Calculated properties

formula  space group  system  theory  result
PtVSSe$_3$  Cm  -  LDA  theoretical E$_{gap}$ 0.00 eV
Pd$_4$CaP$_2$  P4$_2$/mnm  La atom occupying a Ca lattice site, 1 in 4  AM05  electronic density of states near the Fermi level (within about 0.4 eV) 0.537 states/eV per atom
Al4Zr2C5  R-3m  Pb substituting for Zr, 1 in 6  HSE06  electronic density of states near the Fermi level (within about 0.4 eV) 0.097 states/eV per atom
Ag2La4HgSn  Pmmm  -  r2SCAN+rVV10  electronic density of states near the Fermi level (within about 0.4 eV) 0.900 states/eV per atom